1. CdSiN2 (I-42d): GGA-PBEsol hole effective mass (harmonic mean over directions) 0.990 m0
2. Ge2SSe (Pmn21), +0.8% biaxial strain in the (010) plane: LDA (remark: doubtful: it relaxed to a cell whose proportions differ from the given one's by over 8%) average volume per atom 20.3 A^3/atom